r²SCAN with half a core hole gives an O atom (of a hydroxyl; neighbours Ga at 1.88 Å (which has 4 O), Zn at 2.17 Å (4 O); H at 0.972 Å; 0.97 Å from the defect) at interstitial H (charge +1; as a hydroxyl; nearest metals Ga at 2.4 Å, Zn at 2.7 Å, Zn at 2.9 Å, Zn at 2.9 Å and Ga at 3.1 Å) in reduced-density amorphous InGaZnO4 (ρ = 5.24 g cm⁻³) (remark: such values missed their lab check; a learned potential made the glass) an E_onset(with defect) − E_onset(without defect) for the same atom's O K-edge absorption of 1.92 eV and a centre-of-gravity shift of the O K-edge absorption spectrum with respect to the same atom in the defect-free cell of 0.96 eV.